DFT results

crystal	space group	case	method	remark	isotropic ¹³C hyperfine coupling a [MHz]	axial ¹³C hyperfine coupling b (A∥ = a + 2b) [MHz]
3C-silicon carbide	F4̄3m, #216	Si-site vacancy, 3C polytype, charge +1, spin 1/2, about C2v symmetry, nucleus: C with 4 Si at 1.88 to 1.89 Å, 2.93 Å from the atom with the most spin, mean of 2 alike	r²SCAN on HSE06 geometries	a lower, rearranged state exists; the state is in doubt; may be spin-contaminated; in a test radical the isotropic part was over 25% off the all-electron value	19.3	4.44